Computed values

With PBEsol, we obtain for Ba₃SrNb₂O₉ (space group P3̄m1, no. 164) ((0001) plane strained biaxially by -1.2%) a lowest optical phonon at the zone centre (negative if imaginary) of -101.2 cm⁻¹, a mean electronic relative permittivity of 4.573, a long-wavelength refractive index (mean over directions) of 2.139 and a birefringence (extraordinary less ordinary index) of -0.110. With PBEsol, we obtain for MgCdZnO₃ (space group P3m1, no. 156) (under an applied pressure of 10 GPa) (remark: without LO-TO splitting) a top optical phonon of 662 cm-1. With SCAN, we obtain for ordered Rb₀.₅K₀.₅O (space group C2/c, no. 15) a computed band gap of 2.8 eV. With rSCAN, we obtain for Ba₂TaSnO₆ (space group P4/mmm, no. 123) a density of states within about 0.2 eV of the Fermi level of 0.099 states/eV per atom. With rigid-ion Morse (force field), we obtain for SrMgO2 (space group P3121) an elastic constant C44 of 20.72 GPa, a Poisson's ratio (Hill average) of 0.377, a longitudinal speed of sound in a polycrystal of 5.298 km/s, a transverse speed of sound in a polycrystal of 2.357 km/s and an elastic Debye temperature of 315.8 K. Calculations on B₄Al₂PSb₅ (space group P3m1, no. 156) with PBEsol yield a volume of 20 Å³/atom. With PBEsol, we obtain for CdHg₆Te₇ (space group R3m, no. 160) a volume of 34 Å³/atom. Calculations on YPd₂Ag₄ (space group I4/mmm, no. 139) with PET-OMAD-S (machine-learned potential) (remark: without LO-TO splitting) yield a top optical phonon of 237 cm-1. Calculations on ordered Ga₀.₂₅Al₀.₇₅P₀.₅Sb₀.₅ (space group Cm, no. 8) with r2SCAN+SOC yield a hole mass (harmonic mean over directions) of 0.225 m_e. With Stillinger-Weber (force field), we obtain for ordered Hg₀.₄Cd₀.₆S₀.₈Se₀.₂ (space group R3m, no. 160) a volume of 26 Å³/atom. With LDA, we obtain for Sc₃Sb₂ (space group R3̄m, no. 166) an energy of formation of -0.7 eV/atom. With WC, we obtain for Zr₂VRe (space group R3̄m, no. 166) a density of states within about 0.4 eV of the Fermi level of 0.861 states/eV per atom and a largest spin moment on one atom of 2.272 μB. Calculations on Ru₂RhAg (space group Pmmm, no. 47) with LDA yield a volume of 14 Å³/atom. With r2SCAN+rVV10, we obtain for Ba₃Ca₃Bi₂SbH₃ (space group R32, no. 155) (remark: doubtful: it includes the strain energy of another functional's geometry) an energy of mixing from BaCaBiH and BaCaSbH in the P-6m2 structure of 0.372 meV/atom. Calculations on ZnTa₂O₆ (space group Imm2, no. 44) with r2SCAN+D3(BJ) (remark: doubtful: it includes the strain energy of another functional's geometry) yield an energy of formation of -2.7 eV/atom. With PBEsol+DMFT, we obtain for HgHf2Ti (space group P4/mmm) a computed band gap of 0.0 eV. Calculations on MgAg2SiSe4 (space group I-4) with PBEsol (remark: doubtful) yield a hole mass (harmonic mean over directions) of 0.966 m_e. With PBEsol, we obtain for Ca4Pt (space group Pm-3m) a density of states within about 0.2 eV of the Fermi level of 0.659 states/eV per atom. With HSE06, we obtain for Ca₂SnSe₄ (space group Pbam, no. 55) a computed band gap of 0.9 eV. Calculations on ordered PtS₀.₅Se₁.₅ (space group P3̄m1, no. 164) with PET-MAD-S 1.6 (machine-learned potential) (remark: doubtful: it includes the strain energy of another functional's geometry) yield an energy of formation of -0.5 eV/atom. With PBEsol, we obtain for LaAgZn₂ (space group R3m, no. 160) a volume of 21 Å³/atom. Calculations on SrSnP₂O₈ (space group C2/m, no. 12) with r2SCAN yield a mean electron mass of 0.63 m_e. Calculations on ordered InAs₀.₆Sb₀.₄ (space group R3m, no. 160) with r2SCAN (remark: doubtful) yield a lattice thermal conductivity along the c axis at 300 K of 10.16 W/(m K). With r2SCAN+D3(BJ), we obtain for Sn₂Ge₄SiC (space group Fmm2, no. 42) (under uniaxial strain of +0.8% in the [001] direction) a density of states within about 0.2 eV of the Fermi level of 0.029 states/eV per atom.